First-principles data

monoclinic ordered W0.25Mo0.75Se2 (Pm) / PBE+D3(BJ) / ⟨d_NN⟩ (Se site, 3-fold coordination) 2.560 Å
NbPtSe4 (P2/m) / PBE+D3(BJ) / ⟨d_NN⟩ (Se site, 3-fold coordination) 2.573 Å